Computed values

the aqueous cleavage of the Ge-O bond of Ge(OH)3-OSiH3 (a cluster model of SiGe's oxide) by HF2⁻, 1 further explicit water, etchant at 1 mol/L, associative path by DLPNO-CCSD(T)/CBS//B3LYP-D4 plus ωB97M-V/SMD solvation (remark: this method missed its lab check; with so few waters the separated reactants lie too high, so the etchant seems too reactive) => free energy of the pre-reaction complex with respect to the isolated reactants at 25 °C 11.5 kJ/mol, G_rel of the 1st TS (forming Ge–F bond, 25 °C, zero at separated reactants) 23.2 kJ/mol, Gibbs energy of the addition intermediate at 25 °C measured from the isolated reactants 16.4 kJ/mol, ΔG(separated reactants → TS2) for Ge–O bond cleavage with transfer of hydrogen at 25 °C 34.1 kJ/mol, ΔG_PC relative to isolated reactants (T = 25 °C) 0.5 kJ/mol
α-quartz silica, complex of a substitutional F impurity at the O site and the O vacancy, net spin 0 μB at charge +3 and 1 μB at charge +2, in a metastable form at charge +2 by HISS (remark: one charge is never the lowest (negative U); the pair isn't bound at some charges; an unsure charge correction; such values missed their lab check) => Franck-Condon photoionization energy for electron release from charge +2 7.42 eV, photon energy of vertical emission on hole capture at charge +2, if radiative 1.56 eV
Si–H bond breaking in the silicon cluster model SiH2(SiH3)–H by the OH⁻ anion and N(CH3)4⁺ cation in aqueous solution, 3 further explicit waters, etchant at 1 mol/L, its parts already together, associative path by ωB97M-V/C-PCM//B3LYP-D4 (remark: this method missed its lab check) => free energy of the pre-reaction complex with respect to the isolated reactants at 25 °C 35.7 kJ/mol, G_rel of the 1st TS (forming Si–O bond, 25 °C, zero at separated reactants) 36.7 kJ/mol, Gibbs energy of the addition intermediate at 25 °C measured from the isolated reactants 18.1 kJ/mol, G(TS2) − G(separated reactants) for the Si–H bond-breaking and H-transfer step at 25 °C 63.8 kJ/mol, ΔG_PC relative to isolated reactants (T = 25 °C) -69.8 kJ/mol
Se-substituted AlP (F-43m, P-site dopant fraction 6.25%, dopant concentration 1.5×10²¹ cm⁻³), periodic array of neutral dopants, at the undoped r2SCAN lattice, no spin-orbit coupling by TASK on r2SCAN geometries (remark: not checked against measurements) => shift of the lowest split CBM level upon doping -0.375 eV, CB-edge spectral weight in the lowest split level 33 %, doping-induced shift of the second-lowest level of the split conduction band edge -0.006 eV, CB-edge spectral weight in the 2nd-lowest split level 66 %
α-TeO2 [P41212], Ir on Te's site by DFT-r2SCAN => d_min(Ir–O), q = +2 1.81 Å, iridium displacement from the lattice site in the +2 charge state 0.34 Å, d_min(Ir–O), q = +1 1.85 Å, iridium displacement from the lattice site in the +1 charge state 0.32 Å, d_min(Ir–O), q = 0 1.87 Å, iridium displacement from the lattice site in the 0 charge state 0.24 Å
zinc-blende CdTe [F-43m], Hf on Cd's site, with the pure elements as reservoirs by DFT-HSE06 (remark: a hybrid suits this metal reservoir poorly; not checked against measurements) => defect formation energy at mid-gap 0.39 eV, favored charge state for the Fermi level at the gap center 2 e, ΔE_f(q = +2) with the Fermi energy at the VBM -1.18 eV, ΔE_f(q = +1) with the Fermi energy at the VBM -0.01 eV
elementary step CCCH(O)O* + * → CCCHO* + O* on Ir(100) by rev-vdW-DF2 (remark: this method missed its lab check) => activation barrier relative to the adsorbed reactant 0.17 eV
single-layer MoSe2 stacked on polar single-layer Ga2Se3 with the α-In2Se3 structure, 2×2 on √3×√3 cells, rotated by 30°, the polar layer strained to fit, the polar layer's dipole towards MoSe2, which lies on its fourfold side by optB86b-vdW (remark: not checked against measurements; sensitive to the choice of valence shells) => E_b 18.25 meV/Å^2, van der Waals gap (distance between facing atomic planes) 3.470 Å